First-principles data

At the transition-state theory on HSE06-D3(BJ)//r2SCAN+rVV10 level, the reaction O-[C3H9Si]* + WCl5 → O-WCl4* + [C3H9Si]Cl at a full inhibitor layer of (dimethylamino)trimethylsilane (bound by SiMe3(NMe2) + H* → SiC3H9* + C2H7N; 2.7 per nm²) on a-Al<sub>2</sub>O<sub>3</sub> (7.2 OH/nm²) (surface cell area 1.11 nm², p = 10 Pa) (remark: not checked against measurements; one patch of a glass that a learned potential made; the slab has a lower form; with estimated vibrations) shows a lg(k/s⁻¹) for the reaction starting from the adsorbed state, 400 °C of 1.6.

At the transition-state theory on rev-vdW-DF2//r2SCAN+rVV10 level, the reaction [C2H3O2]* + HfI4 → I* + [C2H3O2]HfI3 at a full inhibitor layer of acetic acid (bound by AcOH + OH* → C2H3O2* + H2O; 3.4 per nm²), less one molecule per cell, on a-SiO<sub>2</sub> (4.1 OH/nm²) (surface cell area 1.45 nm², p = 10 Pa) (remark: not checked against measurements; one patch of a glass that a learned potential made; the slab has a lower form; with estimated vibrations) shows a lg(k/s⁻¹) for the reaction starting from the adsorbed state, 250 °C of -2.8.

At the transition-state theory on optB88-vdW//r2SCAN+rVV10 level, the reaction Mo(PhEt)2 → Mo(PhEt)* + PhEt (Mo(PhEt)2 = bis(ethylbenzene)molybdenum) at a full inhibitor layer of acetylacetone (enol) (bound by Hacac + NH2* → C5H7O2* + NH3; 3.4 per nm²) on a-Si<sub>3</sub>N<sub>4</sub> surface bearing 4.3 NH<sub>2</sub> groups and 4.3 NH groups per nm² (surface cell area 1.16 nm², p = 10 Pa) (remark: not checked against measurements; from a constrained structure, not a true saddle; its edge-sharing tetrahedra may be unusually reactive; one patch of a glass that a learned potential made; the slab has a lower form; with estimated vibrations) shows a lg(k/s⁻¹) for the reaction starting from the adsorbed state, 250 °C of -66.1.

At the transition-state theory on rev-vdW-DF2//r2SCAN+rVV10 level, the reaction [C4H9S]* + Hf(NEtMe)4 → NEtMe* + [C4H9S]Hf(NEtMe)3 (Hf(NEtMe)4 = tetrakis(ethylmethylamido)hafnium) at a full inhibitor layer of butanethiol (bound by BuSH → C4H9S* + ½ H2; 5.7 per nm²), less one molecule per cell, on bare Ru(0001) surface (surface cell area 1.57 nm², p = 10 Pa) (remark: not checked against measurements; from a constrained structure, not a true saddle; with estimated vibrations) shows a lg(k/s⁻¹) for the reaction starting from the adsorbed state, 250 °C of -48.7.